Calculated properties

1. ScWO<sub>4</sub> (space group I4<sub>1</sub>/a): GGA-PBEsol (remark: doubtful: the average over energy may be far from the value at the Fermi level itself, and can even change the other way) density of states N(E) averaged over approximately E<sub>F</sub> ± 0.4 eV 0.573 states/eV per atom
2. ZrTi<sub>6</sub>C<sub>2</sub>N<sub>5</sub> (space group Cm): SOGGA density of states N(E) averaged over approximately E<sub>F</sub> ± 0.4 eV 0.344 states/eV per atom
3. Mg2GdPt9 (space group R-3m), on the lattice of Mg2GdNi9: HSE density of states N(E) averaged over approximately E<sub>F</sub> ± 0.4 eV 0.364 states/eV per atom, degree of spin polarisation around E<sub>F</sub> 1.04 %, maximum local spin moment 6.875 Bohr magnetons
4. WV<sub>2</sub>MoSe<sub>8</sub> (space group Cm), -2.4% biaxial strain in the (100) plane: r²SCAN+D3(BJ) density of states N(E) averaged over approximately E<sub>F</sub> ± 0.4 eV 0.379 states/eV per atom, ΔE vs. the undeformed cell 16.30 meV/atom, avg. in-plane stress (+ = tension) -5.593 GPa